crystal  symmetry  functional  remark  result
Sc3NiSi3  C2/m  DFT-r2SCAN  -  ratio of the second-greatest to the greatest of the three principal plasma energies 0.78; share of sunlight that a flat surface absorbs 49 %; transmittance of daylight through a film 10 nm thick 29 %; plasmonic quality −ε1/ε2 at 633 nm 0.00; reflectance at 633 nm 45 %; contrast of the reflectance between polarisations at 633 nm 4 points
cubic La4Zn2O  Fd-3m, no. 227  DFT-r2SCAN  -  ratio of the second-greatest to the greatest of the three principal plasma energies 1; share of sunlight that a flat surface absorbs 36 %; transmittance of daylight through a film 200 nm thick 0.00 %; plasmonic quality −ε1/ε2 at 555 nm 0.63; reflectance at 555 nm 64 %; contrast of the reflectance between polarisations at 555 nm 0 points
K2Mg5Sn3  I4/mmm  DFT-r2SCAN  only rough, in a semimetal  ratio of the second-greatest to the greatest of the three principal plasma energies 1
tetragonal CdSn2As2  I4_1/amd, no. 141  r2SCAN+rVV10  -  ratio of the second-greatest to the greatest of the three principal plasma energies 1; share of sunlight that a flat surface absorbs 64 %; transmittance of daylight through a film 10 nm thick 44 %; plasmonic quality −ε1/ε2 at 633 nm 0.00; reflectance at 633 nm 34 %; contrast of the reflectance between polarisations at 633 nm 2 points
cubic Zr3GaC4  Pm-3m, no. 221  DFT-r2SCAN  -  ratio of the second-greatest to the greatest of the three principal plasma energies 1; share of sunlight that a flat surface absorbs 44 %; transmittance of daylight through a film 10 nm thick 29 %; plasmonic quality −ε1/ε2 at 532 nm 0.00; reflectance at 532 nm 46 %; contrast of the reflectance between polarisations at 532 nm 0 points
orthorhombic RuNbO4  Cmmm, no. 65  DFT-r2SCAN  -  ratio of the second-greatest to the greatest of the three principal plasma energies 0.96; share of sunlight that a flat surface absorbs 70 %; transmittance of daylight through a film 10 nm thick 57 %; plasmonic quality −ε1/ε2 at 633 nm 0.00; reflectance at 633 nm 25 %; contrast of the reflectance between polarisations at 633 nm 17 points
orthorhombic Rh2Si  Pnma, no. 62  r2SCAN+rVV10  -  ratio of the second-greatest to the greatest of the three principal plasma energies 0.88; share of sunlight that a flat surface absorbs 39 %; transmittance of daylight through a film 10 nm thick 22 %; plasmonic quality −ε1/ε2 at 633 nm 0.15; reflectance at 633 nm 58 %; contrast of the reflectance between polarisations at 633 nm 7 points
Fe2MnAl  I4/mmm  DFT-r2SCAN  -  ratio of the second-greatest to the greatest of the three principal plasma energies 1; share of sunlight that a flat surface absorbs 41 %; transmittance of daylight through a film 200 nm thick 0.00 %; plasmonic quality −ε1/ε2 at 555 nm 0.04; reflectance at 555 nm 54 %; contrast of the reflectance between polarisations at 555 nm 6 points